DFT results

BaMgOS [R3m] by PBE -> theoretical smallest direct gap 2.649 eV
La2YLuO6 [P3m1], +0.5% strain applied along the [0001] axis by PW91 -> theoretical smallest direct gap 4.238 eV
CuAu-ordered InAlAs2 [P-4m2] by GW (G0W0@PBE) -> theoretical smallest direct gap 1.359 eV
carborundum [P3m1] by PW91 -> theoretical smallest direct gap 2.327 eV [experiment: SiC (cubic, F-43m): smallest direct gap = 6.0 eV (300 K)]
ordered Hf0.5Zr0.5O2 [Pc], -1.5% (001) biaxial strain, out-of-plane dimension fixed by PBEsol -> theoretical smallest direct gap 4.193 eV
Ga2Al2PAs3 [P-4m2] by PBE -> theoretical smallest direct gap 1.035 eV
Na3YCl6 [R-3] by r2SCAN -> theoretical smallest direct gap 5.974 eV
Ga3Se2S, two-dimensional structure, -1.5% in-plane biaxial strain by AM05 -> theoretical smallest direct gap 2.482 eV
dicopper sulfide [Pn-3m] by r2SCAN -> theoretical smallest direct gap 1.657 eV [experiment: Cu2S (γ): smallest direct gap = 1.83 eV (film, 300 K, transmission and reflection)]
GaP [R-3m], +2% biaxial strain in the (11-20) plane, other dimensions held by AM05 -> theoretical smallest direct gap 1.111 eV [experiment: unstrained GaP (F-43m): smallest direct gap = 2.9 eV (300 K)]
1T-stannic selenide by GW (G0W0@LDA) -> theoretical smallest direct gap 1.239 eV [experiment: smallest direct gap = 1.97 eV (CdI2 type, single crystal, 77 K, allowed direct transitions, optical absorption edge)]
Bi4SSeTe4 [C2/m], 4 GPa by HSE06 -> theoretical smallest direct gap 0.217 eV
ordered Ge0.25Si0.75O2 [C2/m] by HSE06@PBE -> theoretical smallest direct gap 5.759 eV
Mg3Zn4O7 [R3m], R3m chemical order, 29% hetero-pairs by SCAN -> theoretical smallest direct gap 1.608 eV
zinc silicon nitride [P3m1], +3.6% (0001) biaxial strain, out-of-plane dimension fixed by PBE+D3 -> theoretical smallest direct gap 0.324 eV
SnSiO4 [F-43m] by GW (G0W0@LDA) -> theoretical smallest direct gap 6.261 eV